Calculated properties

With r2SCAN meta-GGA, we obtain for an In atom (with a share of the trapped electrons; neighbours O at 2.10, 2.31 and 2.43 Å; nearest metal Zn at 2.64 Å; 2.85 Å from the defect) at interstitial H (charge -1; as a hydroxyl; nearest metals Ga at 2.3 Å, Ga at 2.5 Å, Zn at 2.8 Å, In at 2.9 Å and In at 3.0 Å) in amorphous InGaZnO$_4$ (a-InGaZnO$_4$) (remark: such values missed their lab check, which had only other elements; a learned potential made the glass; it may ionize in a larger cell; metals trap two of the electrons, and in HSE06 such forms are almost never as stable as charge +1; includes a lasting rearrangement of the glass) a nuclear quadrupole interaction constant C_Q(¹¹⁵In) of -429 MHz and an electric field gradient asymmetry parameter of 0.53.